Crystal	Space group	System	Method	Remark	Result
β-copper(I) iodide	P-3m1, no. 164	point defect S_I, 1/18 substitution	HSE06+D3(BJ)	-	total magnetic moment per cell 1 μ_B; maximum spin magnetic moment on a single atom 0.161 μ_B
Li2CrCl4	C2/c, no. 15	point defect Vac_Li[0] (6-fold site), periodic cell with 28 atoms	DFT-PBEsol	not the ground state	total magnetic moment per cell 15 μ_B; maximum spin magnetic moment on a single atom 3.422 μ_B
wolframite-type InVO4	P2/c	Ge substituting for In, 1 in 4	DFT-PBEsol	-	total magnetic moment per cell 1 μ_B; maximum spin magnetic moment on a single atom 0.324 μ_B
Al2Se2Te	I41md, no. 109	point defect I_Te, 1/8 substitution	DFT (LDA)	-	total magnetic moment per cell 0.999 μ_B; maximum spin magnetic moment on a single atom 0.315 μ_B
Co4PdNi	P-6m2, no. 187	point defect Vac_Pd[0], periodic cell with 54 atoms	DFT-PBEsol	doubtful	total magnetic moment per cell 68.43 μ_B
VPt3Se5Te3	P3m1, no. 156	point defect Sb_Te (site 2 of 3), 1/9 substitution	HSE06+D3(BJ)	-	total magnetic moment per cell 5.346 μ_B; maximum spin magnetic moment on a single atom 1.933 μ_B
Cs2P2MnSe6	P21/c, no. 14	point defect As_Se (site 2 of 3), x_As = 8.33%	mTASK	-	total magnetic moment per cell 9 μ_B; maximum spin magnetic moment on a single atom 4.630 μ_B
nickel metavanadate (NiV2O6)	Amm2, no. 38	point defect Sn_V (7-fold site), 1/8 substitution	DFT-PBEsol	doubtful: the moment doesn't fit the electron count, so bands are partly filled on this k-mesh	total magnetic moment per cell 6.378 μ_B; maximum spin magnetic moment on a single atom 1.452 μ_B
germanium nitride (Ge3N4)	P31c, no. 159	point defect Mn_Ge (site 2 of 2), 1/12 substitution	optPBE-vdW	-	total magnetic moment per cell 3 μ_B; maximum spin magnetic moment on a single atom 2.523 μ_B
Li2FeAlO4	Pmn21	neutral O vacancy (site 1 of 3), 32-atom cell	DFT-PBEsol	-	total magnetic moment per cell 18 μ_B; maximum spin magnetic moment on a single atom 3.814 μ_B
Rb2LiLuCl6	Fm-3m, no. 225	point defect Vac_Li[0], periodic cell with 40 atoms	DFT-PBEsol	doubtful: the moment doesn't fit the electron count, so bands are partly filled on this k-mesh	total magnetic moment per cell 0.842 μ_B; maximum spin magnetic moment on a single atom 0.069 μ_B
MgAl2Se4	-	point defect Cd_Al in a sheet, 1/8 substitution	DFT-HSE06	doubtful	total magnetic moment per cell 0.000 μ_B; maximum spin magnetic moment on a single atom 0.000 μ_B
K3Ir2O6	R-3	neutral Ir vacancy (site 2 of 3), 44-atom cell	TM	doubtful: the run may have ended in a false, metastable or unconverged electronic or spin state	total magnetic moment per cell 8.919 μ_B
MgMoN2	P63/mmc	La substituting for Mo, 1 in 8	r²SCAN-L	doubtful	total magnetic moment per cell 0.905 μ_B
zinc oxide (ZnO)	R3m, no. 160	point defect Vac_Zn[0] (site 3 of 3), periodic cell with 24 atoms	DFT-PBEsol	doubtful: the moment doesn't fit the electron count, so bands are partly filled on this k-mesh	total magnetic moment per cell 1.773 μ_B; maximum spin magnetic moment on a single atom 0.310 μ_B
Ca4AsS2Cl	I4/mmm, no. 139	point defect Si_As, 1/4 substitution	TASK	-	total magnetic moment per cell 1 μ_B; maximum spin magnetic moment on a single atom 0.250 μ_B